Calculated properties

When In substituting for Sb in Ba6PtSb2 in P31m (1 in 6) is calculated with HSE, the density of states within about 0.4 eV of the Fermi level is 0.695 states/eV per atom. We ran vdW-DF on orthorhombic Ca-Zn-Ga compound Ca₆Zn₅Ga in Cmmm and found that its density of states within about 0.4 eV of the Fermi level is 0.626 states/eV per atom. When the Mg_Au defect in B11 TiAu (on 1 of 16 sublattice sites) is calculated with GGA-PBEsol, the density of states within about 0.4 eV of the Fermi level is 0.596 states/eV per atom. We ran HSE on the (11-20) surface of Mo2O3 in R-3c (9.3 Å film) and found that its work function is 3.98 eV. When tetragonal Fe-Zn compound FeZn₂ in I4₁/amd is calculated with GGA-PBEsol, the magnetic moment is 0.71 μB per atom. When the (010) surface of cotunnite HfO2 in Pnma (4.9 Å film) is calculated with r²SCAN+rVV10, the electron affinity is 2.70 eV. In experiments on HfO2 (phase not stated), the electron affinity is 2.7 eV. When the neutral Hᵢ defect in tetragonal Mg-La-Sn compound MgLa₂Sn₈ in P4/mmm (33 atoms per supercell) is calculated with r²SCAN, the density of states within about 0.4 eV of the Fermi level is 0.490 states/eV per atom. When Nb2V3Al in R-3m is calculated with GGA-PBEsol, the density of states within about 0.4 eV of the Fermi level is 1.068 states/eV per atom.